Calculations on a C atom (in C7H20NSi, which has no bond to the surface; bonded to 3 H and Si; C-Si 1.85 Å; one of 2 alike) of reacted SiMe3(NEt2) (turned into C7H20NSi (with H from the slab, with no bond to the surface)) on Ru(0001)-(1×1)-H with H in all fcc hollows (coverage 0.99 × 10¹⁴ cm⁻²) with r²SCAN ΔSCF on r²SCAN+rVV10 geometries (remark: not checked against measurements; other products may be lower) yield an initial-state part of the C 1s shift (relative to C bonded to 3 H and Si in gaseous SiMe3(NEt2), after adding the adsorbate-free surface's work function) of 2.39 eV.
Calculations on the C-Ga pair (CAl–GaAl) in corundum (aluminum oxide) (charge +1, atom: C with 3 O at 1.30 Å, part of the defect) with r²SCAN ΔSCF (remark: such values missed their lab check) yield an initial-state term of ΔE_B(C 1s) (reference: C on the Al site, defect charge +1) of -0.04 eV.
Calculations on a C atom (in C6H19N3Sb; bonded to 3 H and N; C-N 1.45 Å; one of 4 alike) of reacted Sb(NMe2)3 (turned into C6H19N3Sb (with H from the slab, on O)) on α-cristobalite SiO2(101) surface with 4.9 single silanol groups per nm² (coverage 0.61 × 10¹⁴ cm⁻²) with r²SCAN ΔSCF on r²SCAN+rVV10 geometries (remark: not checked against measurements; other products may be lower) yield an initial-state part of the C 1s shift (relative to C bonded to 3 H and N in gaseous Sb(NMe2)3) of 0.79 eV.
Calculations on a C atom (bonded to 2 H, C and S) of intact adsorbed EtSH on clean (100)-oriented TiN surface (coverage 0.86 × 10¹⁴ cm⁻²) with r²SCAN ΔSCF on r²SCAN+rVV10 geometries (remark: not checked against measurements) yield an initial-state part of the C 1s shift (relative to C bonded to 2 H, C and S in gaseous EtSH, after adding the adsorbate-free surface's work function) of 0.46 eV.
With r²SCAN ΔSCF on r²SCAN+rVV10 geometries, we obtain for a C atom (in C4H9S; bonded to 2 H and 2 C; one of 2 alike) of reacted BuSH (split into C4H9S (on Mo) and H (on Mo)) on 0.5 ML O(3-fold hollow)/Mo(110)-(2×1) (coverage 0.89 × 10¹⁴ cm⁻²) (remark: not checked against measurements; other products may be lower) an initial-state part of the C 1s shift (relative to C bonded to 2 H and 2 C in gaseous BuSH, 1.52 and 1.53 Å from its heavy neighbours, after adding the adsorbate-free surface's work function) of 0.60 eV.
Calculations on a C atom (bonded to 3 H and Si; one of 2 alike) of intact adsorbed SiMe2(NMe2)2 on clean Ir(111) (coverage 0.98 × 10¹⁴ cm⁻²) with r²SCAN ΔSCF on r²SCAN+rVV10 geometries (remark: not checked against measurements) yield an initial-state part of the C 1s shift (relative to C bonded to 3 H and Si in gaseous SiMe2(NMe2)2, after adding the adsorbate-free surface's work function) of 2.37 eV.